DFT results

Li6Mg6Ge4Se13 (I-43m, no. 217) | r²SCAN+rVV10 | enthalpy of formation: -1.05 eV atom⁻¹
Ba6Lu2W3O18 (R-3m, no. 166) | r²SCAN | enthalpy of formation: -3.14 eV atom⁻¹
CuGaI4 (I-4) | r²SCAN+rVV10 | enthalpy of formation: -0.45 eV atom⁻¹
LiBaPd (P4/nmm, no. 129) | r²SCAN | enthalpy of formation: -0.40 eV atom⁻¹
Tl2Mg2Te3 (P-3m1, no. 164) | r²SCAN+rVV10 | enthalpy of formation: -0.66 eV atom⁻¹
Ca2Ru2Al (Cmce) | r²SCAN | enthalpy of formation: -0.19 eV atom⁻¹
CaI2 (P-3m1) | rev-vdW-DF2 | enthalpy of formation: -1.67 eV atom⁻¹ [experiment: formation enthalpy -128.49 kcal/mol (298 K)]
InGaS3 (Cmc21, no. 36) | HSE06+D3 | enthalpy of formation: -0.78 eV atom⁻¹